Simulation summary

When an antimony atom occupying a tin lattice site in L12 Sn3La (1 of 24 replaced) is calculated with rSCAN, the substitutional energy is -0.15 eV.
We ran r²SCAN+D3(BJ)+SOC on a neutral missing selenium atom in HfSSe (P3m1) (in-plane strain: +1.5% biaxial, plane: (0001), cell size: 27 atoms, μ_i = μ_i(pure element)) (remark: doubtful: it includes the strain energy of another functional's geometry) and found that its formation energy is 3.95 eV.